{"compound": "BiOF", "space_group": "Pbcm", "method": "DFT-HSE06", "calculated bandgap [eV]": 4.41, "expt.": "BiOF (matlockite (PbFCl) type, P4/nmm): band gap = 3.6 eV"}
{"compound": "BiScO4", "space_group": "I41md", "method": "DD-r2SCANH with spin-orbit coupling", "calculated bandgap [eV]": 1.86}
{"compound": "pyrochlore Lu2Ge2O7", "space_group": "Fd-3m", "method": "DFT-r2SCAN", "calculated bandgap [eV]": 4.10}
{"compound": "diamond (C)", "method": "DFT-HSE06", "calculated bandgap [eV]": 5.33, "expt.": "band gap = 5.6 eV (diamond, 300 K)"}
{"compound": "strontium lutetium oxide Sr3Lu4O9", "space_group": "R32", "method": "DFT-HSE06", "calculated bandgap [eV]": 4.71}
{"compound": "potassium barium oxide K2BaO2", "space_group": "P-3m1", "method": "r2SCAN+rVV10", "calculated bandgap [eV]": 2.76}
{"compound": "Ca4AsCl5", "space_group": "C2/m", "method": "r2SCANh", "calculated bandgap [eV]": 2.64}
{"compound": "potassium copper telluride KCuTe", "space_group": "P6_3/mmc", "method": "DFT-HSE06", "calculated bandgap [eV]": 1.75}